DFT results

Ca5Au3 in I4/mcm, r2SCAN structure by r²SCAN => ρλ along the a axis at constant λ 23.0 ×10⁻¹⁶ Ω m², product of bulk resistivity and electron mean free path for current along c, with constant mean free path 25.6 ×10⁻¹⁶ Ω m², resistivity times electron mean free path (same λ for all states, from the directional mean of the conductivity) 23.8 ×10⁻¹⁶ Ω m²
Cu_2 on the (101) face of α-cristobalite SiO$_2$, single silanol number 4.9 OH/nm², not reacted with the substrate by HSE06+D3(BJ)//r²SCAN+rVV10 (remark: the same calculation in r2SCAN+rVV10 missed its lab check; may include a change of the surface itself) => energy of the heaped or upright form less the flat-lying form -0.02 eV
amorphous SiOCN with 11% H (modelled as Si40O40N18C10H14), reaction Si-C + NH3 → Si-NH2 + H-C of one molecule with one Si-C bond, at one 1.89 Å bond picked for a low transition state, with the attacked Si bonded to 2 O, 1 N and 1 C, and the leaving C to 2 H and 2 Si at angles of 101°, 111° and 118° to the bond, at the transition state by r²SCAN+rVV10 (remark: the glass is a bond-switching model) => net Bader charge of the silicon atom under attack 3.14 e, atoms-in-molecules (AIM) net charge of the leaving carbon -1.22 e, Bader charge q of the N from the incoming molecule -1.50 e, Bader charge q(H) of the transferred atom 0.52 e
WSi2 in I4/mmm, cleavage on the (100) plane, C11b structure by r²SCAN (remark: this method missed its lab check; leaves out plastic flow and lattice trapping) => Griffith fracture toughness K_Ic (min. over crack front orientations) 1.57 MPa m^0.5, mode I critical stress intensity factor from the Griffith criterion, maximized over crack-front directions 1.60 MPa m^0.5
Si(111), with one H on each top Si atom, etch step (*Si)SiCl3 + Cl(g) → *Si• + SiCl4(g) (Cl• breaking the last Si-Si back bond; once the site has reacted with 2 HCl), 1.15 nm² cell by rev-vdW-DF2//r²SCAN+rVV10 (remark: not checked against measurements; its electronic state is in doubt; the path was followed in a higher electronic state) => energy of the desorbed gaseous product relative to its adsorbed state 0.33 eV
N vacancy near the Si$_3$N$_4$/polar-GaN interfaces, interface 1: Ga-polar GaN(0001) against Si$_3$N$_4$, site 1.4 Å into GaN with 4 Ga neighbours by HSE (remark: one site in one model; a metastable level; this method missed its lab check) => optical (vertical) defect level for charge +2 → +1, referenced to the valence band edge of GaN 1.35 eV, reorganisation energy released in charge state +1 after vertical charge transition from +2 0.99 eV, ΔQ (+2/+1) 3.6 amu^½ Å
am-Ga$_2$O$_3$, Ga atom (neighbours O at 1.81, 1.85, 1.89 and 1.90 Å; nearest metal Ga at 2.91 Å; 4.27 Å from the defect) at an O vacancy (charge +1; the missing O was bonded to 3 Ga; nearest metals Ga at 1.8 Å, Ga at 1.9 Å, Ga at 2.6 Å, Ga at 3.1 Å and Ga at 3.5 Å) by r²SCAN (remark: a learned potential made the glass; this form is never the stable one in HSE06) => s-like net spin within the atom's PAW radius 0.006 electrons, n$_p$↑ − n$_p$↓ within the atomic PAW sphere 0.007 electrons, n$_d$↑ − n$_d$↓ in the atom's PAW sphere 0.001 electrons
F-terminated α-Al$_2$O$_3$(0001) (15.3 F/nm²), ligand transfer F* + SiHCl(CH3)2 → Cl* + SiHF(CH3)2, which hands Cl to a top Al atom (originally bonded to 3 O and 3 F), 1.37 nm² supercell by r²SCAN+rVV10 => interatomic Cl-Al distance in the activated complex (bond made by the reaction) 2.28 Å, interatomic Si-F distance in the activated complex (bond made by the reaction) 1.97 Å, silicon-chlorine distance in the transition-state geometry, for the bond that breaks 2.67 Å, F-Al distance at the transition state, a bond that the reaction breaks, shorter of two 1.82 Å, F-Al interatomic distance at the saddle point, longer of two bonds the reaction breaks 2.36 Å, lower bound on the imaginary-mode wavenumber of the transition state 138 1/cm